Calculated properties

At the r2SCAN meta-GGA level, one oxygen atom introduced into the amorphous Hf$_{41}$Si$_{11}$N$_{48}$ structure (results from individual cells averaged) (remark: not checked against measurements; a most stable site has a host atom moved to another place, and a lower one may have been missed; a learned potential made the glass) shows a zero-point correction to the solution energy at the most stable site (from triplet O2 gas) of 0.03 eV.